First-principles data

According to r2SCAN+rVV10, a Rh_Pt center in Zr2SnPtS8 [P-3m1] (1-in-4 replacement) has an a of 3.634 Å, a lattice parameter c of 22.60 Å, a mean dopant-site bond length (CN = 6) of 2.390 Å and an atomic volume change ΔΩ/Ω_0 of -0.972 %. At the HSE06 level, an O_F center (5-fold site) in Fr4TlF5 [I4] (1-in-15 replacement) shows an a of 9.602 Å, a lattice parameter c of 6.236 Å, a mean dopant–nearest-neighbour distance of 2.124 Å and an atomic volume change ΔΩ/Ω_0 of 0.022 %. According to r2SCAN, a Co_Au center in LaAuO3 [P21/m] (1-in-6 replacement) has an a of 3.970 Å, a unit-cell edge length b of 6.567 Å, a lattice parameter c of 6.167 Å, a mean dopant-site bond length (CN = 4) of 1.842 Å and an atomic volume change ΔΩ/Ω_0 of -1.323 %. At the HSE06 level, Pb2SnS2Te [P3m1] shows an a of 4.308 Å and a lattice parameter c of 21.11 Å. According to r2SCAN, a Cd_Ag center (site 1 of 3) in Sc6IrAg5 [Immm] (1-in-10 replacement) has an a of 4.766 Å, a unit-cell edge length b of 6.844 Å, a lattice parameter c of 14.30 Å, a mean dopant-site bond length (CN = 14) of 3.140 Å and an atomic volume change ΔΩ/Ω_0 of 0.728 %. At the r2SCAN level, MgCd3Se4 [P3m1] shows an a of 4.311 Å and a lattice parameter c of 14.03 Å. According to r2SCAN, Cu2CdSnTe4 [I-42m] has an a of 6.253 Å and a lattice parameter c of 12.38 Å. When it is measured, a = 6.196 Å (tetragonal). According to HSE06, a N_O center (site 4 of 5) in ScAlTiO5 [Cmc21] (1-in-30 replacement) has an a of 3.752 Å, a unit-cell edge length b of 9.865 Å, a lattice parameter c of 9.774 Å, a mean dopant-site bond length (CN = 3) of 2.033 Å and an atomic volume change ΔΩ/Ω_0 of 0.504 %. According to r2SCAN, a Pb_In center in Hf6FeIn2 [P-62m] (1-in-6 replacement) has an a of 7.994 Å, a lattice parameter c of 3.369 Å, a mean dopant-site bond length (CN = 11) of 3.126 Å and an atomic volume change ΔΩ/Ω_0 of 0.342 %. At the r2SCAN level, Fe2CoPt3 [P2/m] shows an a of 4.617 Å, a unit-cell edge length b of 2.711 Å, a lattice parameter c of 6.596 Å, a ρ_calc of 15.21 g/cc, an average nearest-neighbor distance ⟨d_NN⟩ of 2.659 Å and a β (conventional cell) of 92.03 deg. At the r2SCAN level, WMo7 [R-3m] shows an a of 8.916 Å and a lattice parameter c of 10.92 Å. According to PBEsol, RhPt2CuAl8 [P422] has an a of 6.003 Å and a lattice parameter c of 5.180 Å. At the r2SCAN level, Cs4KCuO2Se [P4/mmm] shows an a of 5.944 Å and a lattice parameter c of 8.771 Å. According to r2SCAN, Ti2AlC [R3m] has an a of 3.050 Å, a lattice parameter c of 20.66 Å, a ρ_calc of 4.033 g/cc, an average nearest-neighbor distance ⟨d_NN⟩ of 2.297 Å and a closest atom–atom distance of 2.092 Å. As measured, Ti2AlC (211 MAX phase, P63/mmc) has a density of 4.1 g/cm³. According to r2SCAN, a Zn_Ga center in TaMn2Ga [P4/mmm] (1-in-8 replacement) has an a of 4.059 Å, a lattice parameter c of 3.335 Å, a mean dopant-site bond length (CN = 14) of 2.796 Å and an atomic volume change ΔΩ/Ω_0 of 0.118 %. According to r2SCAN, a S_O center (next to 2 Hf, 1 Mg and 1 Zn) in MgZnHfO4 [Imma] (1-in-16 replacement) has an a of 6.082 Å, a unit-cell edge length b of 6.320 Å, a lattice parameter c of 8.826 Å, a mean dopant-site bond length (CN = 4) of 2.396 Å and an atomic volume change ΔΩ/Ω_0 of 4.269 %. At the HSE06 level, Pb substituting for Si in 2H-SiC [P63mc] (4.17% Pb) shows an a of 3.095 Å, a lattice parameter c of 5.080 Å, a mean dopant-site bond length (CN = 4) of 2.151 Å and an atomic volume change ΔΩ/Ω_0 of 2.462 %. At the r2SCAN level, Sc3RuRh2Ga3 [P-62m] shows an a of 7.303 Å and a lattice parameter c of 3.204 Å. According to r2SCAN+D3(BJ), MoVS3Se [Cm] has an a of 25.01 Å, a unit-cell edge length b of 3.202 Å, a lattice parameter c of 5.560 Å, a ρ_calc of 4.917 g/cc, an average nearest-neighbor distance ⟨d_NN⟩ of 2.374 Å and a β (conventional cell) of 102.3 deg. At the r2SCAN level, BaRuP [P4/nmm] shows an a of 4.057 Å, a lattice parameter c of 10.00 Å, a ρ_calc of 5.434 g/cc, an average nearest-neighbor distance ⟨d_NN⟩ of 2.665 Å and an average distance between P and its 4 nearest neighbours of 2.331 Å. At the r2SCAN level, a Sb_Sn center in Sc3BSn [R-3m] (1-in-7 replacement) shows an a of 6.569 Å, a lattice parameter c of 8.047 Å, a mean dopant-site bond length (CN = 12) of 3.302 Å and an atomic volume change ΔΩ/Ω_0 of -0.162 %. At the r2SCAN level, S substituting for Se (10-fold site) in Sr2Bi2O2Se3 [C2/m] (1 in 9) shows an a of 13.57 Å, a unit-cell edge length b of 4.092 Å, a lattice parameter c of 9.561 Å, a mean dopant-site bond length (CN = 10) of 3.213 Å and an atomic volume change ΔΩ/Ω_0 of -0.921 %. According to r2SCAN, Zr2C [P-3m1] has an a of 3.331 Å and a lattice parameter c of 5.453 Å. At the r2SCAN+rVV10 level, an In_Si center in SiSb4Te7 [P-3m1] (1-in-4 replacement) shows an a of 4.261 Å, a lattice parameter c of 24.05 Å, a mean dopant-site bond length (CN = 6) of 3.037 Å and an atomic volume change ΔΩ/Ω_0 of 0.325 %.